bare ruthenium(0001), TiI4 adsorbed on a full inhibitor layer of butanethiol (bound by BuSH → C4H9S* + ½ H2; 5.7 per nm²), less one molecule per cell,, A = 1.57 nm² per cell
functional: transition-state theory on r²SCAN+rVV10
remark: not checked against measurements; the adsorbed precursor is ionized, so this holds only at about one per cell; with estimated vibrations
Arrhenius activation energy of molecular desorption (400 °C): 1.04 eV
log10 of the prefactor of molecular desorption in s⁻¹ (400 °C): 17.4
log10 of the rate constant of molecular desorption in s⁻¹ (250 °C): 7.3
log10 of the rate constant of molecular desorption in s⁻¹ (400 °C): 9.6
log10 of the rate constant of molecular desorption in s⁻¹ (550 °C): 11.0

amorphous HfO2 with 6.7×10¹⁴ OH/cm², Ge2H6 adsorbed, A = 1.19 nm² per cell
functional: transition-state theory on ωB97M-V//r²SCAN+rVV10
remark: not checked against measurements; one patch of a glass that a learned potential made
Arrhenius activation energy of molecular desorption (250 °C): 0.58 eV
log10 of the rate constant of molecular desorption in s⁻¹ (150 °C): 8.6
log10 of the rate constant of molecular desorption in s⁻¹ (250 °C): 9.9
log10 of the rate constant of molecular desorption in s⁻¹ (350 °C): 10.8
log10 of the rate constant of molecular desorption in s⁻¹ (450 °C): 11.4

bare W(110), tricarbonyl(cycloheptatriene)molybdenum adsorbed on a full inhibitor layer of butanal (bound by butanal → C4H7O* + ½ H2; 4.0 per nm²), less one molecule per cell,, 1.48 nm² cell
functional: transition-state theory on optB88-vdW//r²SCAN+rVV10
remark: not checked against measurements; the adsorbed molecule has taken so much charge that it has all but reacted; the inhibitors move aside, over an unknown barrier; with estimated vibrations
Arrhenius activation energy of molecular desorption (250 °C): 2.76 eV
log10 of the rate constant of molecular desorption in s⁻¹ (150 °C): -11.3
log10 of the rate constant of molecular desorption in s⁻¹ (250 °C): -5.0
log10 of the rate constant of molecular desorption in s⁻¹ (350 °C): -0.7

amorphous SiO2 with 4.1×10¹⁴ OH/cm², dicarbonyl(cyclopentadienyl)(ethyl)ruthenium adsorbed on a full inhibitor layer of acetic acid (bound by AcOH + OH* → C2H3O2* + H2O; 3.4 per nm²), less one molecule per cell,, A = 1.45 nm² per cell
functional: transition-state theory on ωB97M-V//r²SCAN+rVV10
remark: not checked against measurements; one patch of a glass that a learned potential made; the slab has a lower form; with estimated vibrations
Arrhenius activation energy of molecular desorption (250 °C): 0.69 eV
log10 of the rate constant of molecular desorption in s⁻¹ (150 °C): 9.7
log10 of the rate constant of molecular desorption in s⁻¹ (250 °C): 11.3
log10 of the rate constant of molecular desorption in s⁻¹ (350 °C): 12.4

clean (100) surface of TiN, MoO2Cl2 adsorbed on a full inhibitor layer of butanoic acid (bound by nPrCOOH → C4H7O2* + ½ H2; 5.6 per nm²), less one molecule per cell,, A = 1.78 nm² per cell
functional: transition-state theory on optB88-vdW//r²SCAN+rVV10
remark: not checked against measurements; it binds more strongly between the inhibitors; the adsorbed precursor is ionized, so this holds only at about one per cell; with estimated vibrations
Arrhenius activation energy of molecular desorption (400 °C): 0.68 eV
log10 of the rate constant of molecular desorption in s⁻¹ (250 °C): 9.9
log10 of the rate constant of molecular desorption in s⁻¹ (400 °C): 11.4
log10 of the rate constant of molecular desorption in s⁻¹ (550 °C): 12.3